Computed values

Calculations on ordered Hf0.75Ti0.25O2 (space group I-42m, No. 121) with r²SCANh yield a magnetic moment of 0.00 μB per atom.
With DFT (r2SCAN), we obtain for Ti4AlSnC2 (space group P-6m2) a magnetic moment of 0.00 μB per atom.
With DFT (r2SCAN), we obtain for Mn3InB (space group Pm-3m) a magnetic moment of 2.00 μB per atom.
Calculations on ZrFeH4 (space group Cmc21) with DFT (r2SCAN) yield a magnetic moment of 0.32 μB per atom.
Calculations on Li5AgO4 (space group I-4, No. 82) with r²SCANh yield a magnetic moment of 0.00 μB per atom.
With r²SCAN+rVV10, we obtain for AgMn2Se3 (space group Cc, No. 9) a magnetic moment of 1.50 μB per atom.
With DFT (r2SCAN), we obtain for LuAg (space group Pm-3m) a magnetic moment of 0.00 μB per atom.
With DFT (r2SCAN), we obtain for Cs3Ag3Sb2 (space group R-3m) a magnetic moment of 0.00 μB per atom.
With DFT (r2SCAN), we obtain for CaCuOBr (space group R-3m, No. 166) a magnetic moment of 0.00 μB per atom.
With r²SCAN+rVV10, we obtain for Cs3Mo2I9 (space group R3m, No. 160) a magnetic moment of 0.43 μB per atom.
With DFT (r2SCAN), we obtain for YOs3B2 (space group Imma) a magnetic moment of 0.00 μB per atom.
With DFT (r2SCAN), we obtain for EuTcO3 (space group I4/mcm) (remark: the magnetic order is undecided) a magnetic moment of 0.00 μB per atom.
Calculations on EuB2O3F2 (space group Pnc2, No. 30) with r²SCAN+rVV10 (remark: the magnetic order is undecided) yield a magnetic moment of 0.88 μB per atom.
With DFT (PBE), we obtain for CaOs4B4 (space group P42/n, No. 86) a magnetic moment of 0.00 μB per atom.
Calculations on Rb2CO2(C2O4) (space group P2/m, No. 10) with DFT (r2SCAN) yield a magnetic moment of 0.00 μB per atom.
Calculations on CsHg4Cl5 (space group I4/mmm, No. 139) with DFT (PBE) yield a magnetic moment of 0.00 μB per atom.
Calculations on Rb2MnF4 (space group I-42m) with r²SCAN+U yield a magnetic moment of 0.71 μB per atom.
With DFT (r2SCAN), we obtain for KAg2GeTe4 (space group I-42m) a magnetic moment of 0.00 μB per atom.
With DFT (r2SCAN), we obtain for Na5Ni6As6 (space group Cmm2, No. 35) a magnetic moment of 0.00 μB per atom.
Calculations on AcF3 (space group P63/m, No. 176) with DFT (r2SCAN) yield a magnetic moment of 0.00 μB per atom.
Calculations on PbAlB2O5F (space group Pmn21, No. 31) with DFT (PBE) yield a magnetic moment of 0.00 μB per atom.
Calculations on Ca2SiSe4 (space group Fd-3m, No. 227) with r²SCAN+rVV10 yield a magnetic moment of 0.00 μB per atom.
With DFT (PBE), we obtain for LiSc2Al3 (space group P63/mmc) a magnetic moment of 0.00 μB per atom.
Calculations on Nb3Sn2 (space group R-3m) with DFT (r2SCAN) yield a magnetic moment of 0.00 μB per atom.